According to r2SCAN on r2SCAN+rVV10 geometries, reacted ZnEt2 (split into C2H5Zn (on Rh) and C2H5 (on Rh)) on bare Rh(111) (coverage 1.01 per nm²) (remark: other products may be lower) has a work function of the adsorbate-covered surface of 4.59 eV.
According to HSE06, a substitutional cadmium impurity at the aluminum site in alpha-Al2O3 (R-3c, No. 167) (ground-state structure at each charge state q) (remark: not checked against measurements) has a ΔE^f (q = -1, E_F = E_v, hydrostatic, ΔV/V_0 = -1.5%) of 301 meV, a ΔE^f (q = -1, E_F = E_v, hydrostatic, ΔV/V_0 = +1.5%) of -294 meV, a strain-induced shift in formation energy under -2% in-plane biaxial strain on (001), q = -1, E_F = E_VBM of 689 meV, a strain-induced shift in formation energy under +2% in-plane biaxial strain on (001), q = -1, E_F = E_VBM of -874 meV, a formation energy at -1% strain under [100] uniaxial stress relative to the unstrained crystal, charge state -1, energetically most favourable orientation, Fermi level at the valence band maximum of 116 meV and a formation energy at +1% strain under [100] uniaxial stress relative to the unstrained crystal, charge state -1, energetically most favourable orientation, Fermi level at the valence band maximum of -158 meV.
At the r2SCAN+rVV10 level, a Cl atom (bonded to Hf, and to Ti of the surface; one of 3 alike) of intact adsorbed HfCl4 on pristine (001) facet of C54-type TiSi2 (adsorption density 0.64 nm⁻²) (remark: the thin slab distorts; the surface is metastable, as it has a lower form; partly dissociated, with a bond stretched by over 18%) shows a Cl-Hf bond distance of 2.49 Å, an adsorbate–surface Cl–Ti bond length of 2.44 Å and a height above the topmost non-hydrogen atom of the adsorbate-free surface of 2.4 Å.
At the r2SCAN+rVV10 level, Sc-doped wurtzite AlN with Sc on 41.7% of cation sites, confined to alternate (0001) planes (zero stress, Al28Sc20N48 supercell, homogeneous polarization switching via the layered hexagonal phase) (remark: not checked against measurements) shows an activation barrier for ferroelectric switching of 82.2 meV per formula unit and an end-point energy difference of the switching path (final minus initial) at fixed dopant arrangement of 0.0 meV per formula unit.
According to HSE06, an interstitial aluminum atom in periclase (MgO) (lowest-energy state along the hop path) (remark: not checked against measurements) has a trace of the relaxation volume tensor for q = +3, E_F at the VBM of 27.4 Å³ and a relaxation volume (charge state +3, electron reservoir at the CBM) of 58.4 Å³.
According to HSE06, a substitutional nickel impurity at the hafnium site in monoclinic HfO2 (P21/c, No. 14) (charge 0, spin 1, about C1 symmetry, nucleus: Ni with 6 O at 1.86 to 2.18 Å, part of the defect and with the most spin) (remark: transition-metal guests' couplings missed their lab check; the ground state is unsure; much of the isotropic part may be the PAW potential's error; the orbital term is left out, and may be large) has a principal component of A(⁶¹Ni) with the smallest absolute value of -45.6 MHz, a ⁶¹Ni principal hyperfine coupling constant of intermediate magnitude of 50.8 MHz, a ⁶¹Ni principal hyperfine coupling constant (largest in magnitude) of 61.3 MHz and a core-electron contribution to the isotropic hyperfine constant A_iso of nickel-61 of 51.5 MHz.
At the r2SCAN level, an O atom (neighbours Ga at 1.89 Å (which has 3 O), Ga at 1.90 Å (5 O), Ga at 2.09 Å (5 O), Zn at 2.23 Å (5 O); 3.09 Å from the defect) at an O vacancy (charge +1; the missing O was bonded to 2 Ga and 1 Zn; nearest metals Ga at 1.7 Å, Zn at 2.0 Å, Ga at 2.6 Å, Zn at 3.4 Å and Ga at 3.5 Å) in amorphous 1:2:1 indium-gallium-zinc oxide (remark: a learned potential made the glass; this form is never the stable one in HSE06) shows an atomic s spin population ρ_s in the PAW sphere of 0.007 electrons and an on-site p spin magnetisation within the PAW radius of 0.045 electrons.
At the r2SCAN-D4//ωB97X-D3(BJ) level, the reaction TaCl4(NH2)(g) + e⁻ → TaCl4(g) + NH2⁺(g) + 2e⁻ (remark: not checked against measurements) shows a minimum energy thermochemically required for the reaction at 0 K of 14.69 eV.
According to ωB97M-V/SMD//B3LYP-D4, the second TS of F⁻-induced Ge–Si bond scission in aqueous Ge(SiH3)F2-SiH3 (a molecular model of SiGe) (3 further explicit waters, etchant at 1 mol/L, associative path; at this point: Ge-O forms) has a Ge-Si Wiberg bond order (bond to the leaving group) of 0.89, an IAO-derived charge of the germanium center of 1.06 e, an IAO charge on the leaving Si of 0.37 e and a Wiberg bond order of the Ge–O bond being formed of 0.11.
At the scalar-relativistic MP2 level, the technetium–rhodium neutral-atom pair in isolation (collision treated classically, repulsive wall only, lowest state found, as a function of relative translational energy) (remark: not checked against measurements; far from CCSD(T), as second order isn't enough) shows a momentum-transfer cross section at 100 eV of 4.44 Å².
At the HSE06-D3(BJ)//r2SCAN+rVV10 level, MoCl5 adsorbed on a full inhibitor layer of acetylacetone (enol) (bound by Hacac + OH* → C5H7O2* + H2O; 2.8 per nm²), less one molecule per cell, on wz-CoO(0001) with 5.7 bridging OH nm⁻², as a model of the native oxide on cobalt (surface cell area 1.40 nm²) (remark: not checked against measurements; a surface atom is drawn up, over an unknown barrier; includes a rearrangement of the surface; its electronic state is in doubt) shows a ΔE_ads for the molecularly adsorbed state (negative = stable) of -5.00 eV.
At the scalar-relativistic r2SCAN level, the ruthenium–antimony neutral-atom pair in isolation (lowest-lying state found, central collision (b = 0), energy in the centre-of-mass frame) (remark: not checked against measurements) shows a distance of closest approach r_0 at E = 1000 eV of 0.709 Å and a distance of closest approach r_0 at E = 3000 eV of 0.511 Å.
According to RPBE//r2SCAN+rVV10, the etch step (*Si)2(*SiF)Si• + PF5(g) → (*Si)2(*SiF)SiF + PF4(g) (the dangling bond taking F from PF5) on Si(100)(2×1)-F, one F atop each dimer atom (1.18 nm² supercell) (remark: r2SCAN+rVV10 missed its lab check on barriers; its electronic state is in doubt; semilocal DFT tends to lower or remove radicals' barriers; the path was followed in a higher electronic state) has a barrier height measured from the adsorbed state of 0.83 eV, an E_TS relative to the separated reactants of 1.09 eV and a reverse reaction barrier with the products still adsorbed of -0.02 eV.
According to r2SCAN+rVV10, iron-doped ZrO2, monoclinic P21/c polymorph, 18.8% cation-site substitution, 4.69% of O sites vacant as compensation (σ = 0, single SQS configuration, Zr26Fe6O61) (remark: an electronic state is unsure) has a mean static k value at fixed strain of 19.9, a smallest principal component of the clamped static dielectric tensor of 17.3, an intermediate principal value of the clamped static dielectric tensor of 21.0 and a largest principal static ε_r at constant strain of 21.5.
At the B2GP-PLYP-D3(BJ)//ωB97X-D3(BJ) level, the dissociation of GeOCl2 into GeCl2 and O in the gas phase (remark: not checked against measurements) shows a bond strength (BDE, 0 K) of 3.34 eV.
At the r2SCAN ΔSCF on r2SCAN+rVV10 geometries level, a C atom (in C2H3O; bonded to 3 H and C) of reacted acetic acid (split into C2H3O (on Ni and Si) and OH (on Si)) on clean NiSi(010) slab (Miller indices referred to the Pnma cell with b shortest) (adsorption density 0.89 nm⁻²) (remark: its lab check passed, but had no case like this; the thin slab distorts; the surface is metastable, as it has a lower form; other products may be lower) shows a BE(C 1s) relative to the Fermi edge with single-line experimental calibration of 284.24 eV.